Calculated properties

PBEsol on HSE06 geometries gives Ge on Zr's site next to Sc on Zr's site in monoclinic ZrO2 (P21/c) (charge 0, spin 1/2, about C1 symmetry, nucleus: Zr with 7 O at 2.04 to 2.32 Å, 3.68 Å from the atom with the most spin) (remark: a lower, rearranged state exists) a quadrupole coupling eQVzz/h of ⁹¹Zr of -30.0 MHz and a net spin on the atom (in its Voronoi cell) of 0.001 electrons.
PBEsol on HSE06 geometries gives Al on Hf's site next to Si on Hf's site in HfZrO4 (Pc) (polar orthorhombic phase, Hf and Zr in alternate (001) planes, charge 0, spin 1/2, about C1 symmetry, nucleus: Zr with 7 O at 2.05 to 2.32 Å, 3.44 Å from the atom with the most spin) (remark: a lower, rearranged state exists) a quadrupole coupling eQVzz/h of ⁹¹Zr of -22.4 MHz and a net spin on the atom (in its Voronoi cell) of 0.000 electrons.
PBEsol on HSE06 geometries gives W on Hf's site next to Zr on Hf's site in monoclinic HfO2 (P21/c) (charge 0, spin 1, about C1 symmetry, nucleus: Zr with 7 O at 2.04 to 2.27 Å, part of the defect, 3.91 Å from the atom with the most spin) (remark: not checked against measurements) a quadrupole coupling eQVzz/h of ⁹¹Zr of -26.0 MHz.